Computed values

- InSrB2O6 (R-3, rhombohedral), Si_B, substitution level 1/8: HSE (remark: doubtful: it includes the strain energy of another functional's geometry) substitution energy E_sub -2.29 eV
- AgIBr2 (C2/m, monoclinic), Hg_Ag, substitution level 1/8: r²SCAN (remark: doubtful) substitution energy E_sub 0.42 eV
- M-type lutetium tantalate, P_O (3-fold site), substitution level 1/16: MACE-MPA-0 (machine-learned potential) substitution energy E_sub 7.47 eV
- IrCrTi2 (P4/mmm, tetragonal), Ag_Ir, substitution level 1/8: SevenNet-l3i5 (machine-learned potential) substitution energy E_sub 2.88 eV
- MoNb2Se2Te4 (P3m1, trigonal), Bi_Te (site 3 of 4), substitution level 1/16: optB88-vdW (remark: doubtful: it includes the strain energy of another functional's geometry) substitution energy E_sub 1.16 eV
- Pt2S2SeTe (P21/m), Cl substituting for S (site 1 of 2), 1 in 8: HSE06+D3(BJ) (remark: doubtful: it includes the strain energy of another functional's geometry) substitution energy E_sub 0.72 eV
- SiGe (Pnnm, orthorhombic), P_Ge, substitution level 1/16: HSE (remark: doubtful: it includes the strain energy of another functional's geometry) substitution energy E_sub 0.70 eV
- Bi4La3Ca (Pm-3m, cubic), Y_La, substitution level 1/12: r²SCAN substitution energy E_sub 0.40 eV
- tetradymite-type Sb2SeTe2, Si_Sb, substitution level 1/14: LDA (remark: doubtful: it includes the strain energy of another functional's geometry) substitution energy E_sub 0.77 eV
- δ-Sb2Te, In_Sb (site 2 of 3), substitution level 1/24: HSE (remark: doubtful: it includes the strain energy of another functional's geometry) substitution energy E_sub -0.59 eV
- L12 Pt3Ti, Y_Pt, substitution level 1/24: PET-MAD-S 1.6 (machine-learned potential) substitution energy E_sub 0.67 eV
- cubic double perovskite strontium aluminum niobate, Cr_Nb, substitution level 1/4: r²SCAN+rVV10 substitution energy E_sub 4.85 eV
- Cd2Cu2Ba2S5 (C2/m, monoclinic), Ni_Cu, substitution level 1/6: r²SCAN substitution energy E_sub 0.42 eV
- BiSrLi (Pnma, orthorhombic), Ca_Sr, substitution level 1/8: r²SCAN substitution energy E_sub 0.20 eV
- BaN3Cl (P21/m, monoclinic), P_N (3-fold site), substitution level 1/18: MACE-MPA-0 (machine-learned potential) substitution energy E_sub 1.80 eV
- CoCrHf (Amm2, orthorhombic), Fe_Co (next to 2 Co, 4 Cr and 6 Hf), substitution level 1/12: PET-OMat-S (machine-learned potential) substitution energy E_sub 0.11 eV
- Cu3PSSe3 (Cm, monoclinic), Bi_Se (site 1 of 2), substitution level 1/12: AM05 (remark: doubtful: it includes the strain energy of another functional's geometry) substitution energy E_sub 1.39 eV
- Ga4NP3 (Pmm2, orthorhombic), Se_P (site 2 of 2), substitution level 1/12: r²SCAN+SOC (remark: doubtful: it includes the strain energy of another functional's geometry) substitution energy E_sub 0.26 eV
- PtCuZn3 (C2/c), Au substituting for Cu, 1 in 6: HSE substitution energy E_sub -0.10 eV
- K4Ru2OCl10 (I4/mmm), Te substituting for Cl (1-fold site), 1 in 20: r²SCAN+D3(BJ)-ATM (remark: doubtful: it includes the strain energy of another functional's geometry) substitution energy E_sub 2.37 eV
- Hf4Ca4O11 (Pm, monoclinic), Nb_Hf (6-fold site), substitution level 1/8: r²SCAN (remark: doubtful: two programs disagree under PBEsol) substitution energy E_sub 3.27 eV
- Mg2AgInTe4 (I-42m), Sc substituting for In, 1 in 5: GGA-PBEsol substitution energy E_sub -1.50 eV
- Pt2Si (diplatinum silicide) (P31m, trigonal), Nb_Pt (4-fold site), substitution level 1/18: BLYP (remark: doubtful: it includes the strain energy of another functional's geometry) substitution energy E_sub 0.74 eV
- MoTiSTe3 (P3m1, trigonal), vanadium-for-Ti substitution, substitution level 1/4: r²SCAN+rVV10 (remark: doubtful: the run may have ended in a false, metastable or unconverged electronic or spin state) substitution energy E_sub 1.19 eV
- Y2Pd3RhGe4 (C222), In substituting for Pd (4-fold site), 1 in 9: r²SCAN+rVV10 (remark: doubtful: it includes the strain energy of another functional's geometry) substitution energy E_sub 1.50 eV
- Ca2MgSe3 (Immm), P substituting for Se (site 2 of 2), 1 in 15: LDA (remark: doubtful: it includes the strain energy of another functional's geometry) substitution energy E_sub 2.88 eV
- stannite copper zinc germanium selenide (I-42m, tetragonal), Ti_Ge, substitution level 1/4: GGA-PBEsol substitution energy E_sub -1.70 eV
- Ag2HgSnS4 (Pmn21), Bi substituting for Sn, 1 in 4: GGA-PBEsol substitution energy E_sub 1.33 eV
- Ag2PdY3 (P-3m1, trigonal), Cd_Pd, substitution level 1/6: HSE substitution energy E_sub 1.12 eV
- Cu3Au-type Ir3Ti, In_Ti, substitution level 1/8: mBEEF substitution energy E_sub 3.75 eV
- Al2Mg6Ba (P4/mmm, tetragonal), Cd_Mg (12-fold site), substitution level 1/48: r²SCAN substitution energy E_sub -0.37 eV
- GaS (gallium(II) sulfide) (R-3m, rhombohedral), Te_S, substitution level 1/26: HSE06+D3(BJ) (remark: doubtful: it includes the strain energy of another functional's geometry) substitution energy E_sub 1.19 eV